* Tl3In(AsO4)2 [C2/m]: r2SCAN shifted to the HSE06 gap refractive index at long wavelengths 2.07, electronic permittivity 4.30, refractive index at 589 nm 2.15, birefringence at long wavelengths 0.085, birefringence at 589 nm 0.102, Abbe number 19
* Ba2Se3 [I41md]: r2SCAN+rVV10 shifted to the HSE06 gap refractive index at long wavelengths 2.39, electronic permittivity 5.71, refractive index at 589 nm 2.52, birefringence at long wavelengths 0.142, birefringence at 589 nm 0.148, onset of direct absorption at 1 per μm 1.56 eV
* Ba3Ca2(PO4)3F [P63/m]: r2SCAN shifted to the HSE06 gap refractive index at long wavelengths 1.67, electronic permittivity 2.78, refractive index at 589 nm 1.68, birefringence at long wavelengths 0.009, birefringence at 589 nm 0.009, Abbe number 69
* BaFe(SeO4)2 [P-1]: r2SCAN+U shifted to the HSE06 gap refractive index at long wavelengths 1.83, electronic permittivity 3.34, refractive index at 589 nm 1.86, birefringence at long wavelengths 0.057, birefringence at 589 nm 0.064, Abbe number 37